Calculated properties

formula	symmetry	theory	remark	result
BaSnN2	I-42d	SOGGA	-	hole conductivity effective mass (directional harmonic mean) 1.208 mₑ; G_VRH 33.12 GPa; modulus of elasticity (Hill average) 88.30 GPa; elastic stiffness coefficient c11 201.1 GPa; elastic stiffness coefficient c12 70.00 GPa
NbTaLu4K2O12	Cm	BEEF-vdW	doubtful	hole conductivity effective mass (directional harmonic mean) 2.214 mₑ
CsNO2	Imm2	r²SCAN+D3(BJ)	doubtful	hole conductivity effective mass (directional harmonic mean) 2.892 mₑ
Al4BNP4	R3m	DFT-PBEsol	-	hole conductivity effective mass (directional harmonic mean) 0.391 mₑ
InCsCl2	C2/c	DFT-PBEsol	-	hole conductivity effective mass (directional harmonic mean) 0.984 mₑ
BiSeI	P63mc	vdW-DF-cx	-	hole conductivity effective mass (directional harmonic mean) 0.900 mₑ; G_VRH 13.49 GPa; modulus of elasticity (Hill average) 34.31 GPa; elastic stiffness coefficient c11 51.71 GPa; elastic stiffness coefficient c12 21.34 GPa
Li4AgNBr2	R-3m	DFT-r2SCAN	-	hole conductivity effective mass (directional harmonic mean) 0.990 mₑ
SrCaSc2N2O2	Pm	DFT-HSE06	doubtful	hole conductivity effective mass (directional harmonic mean) 1.357 mₑ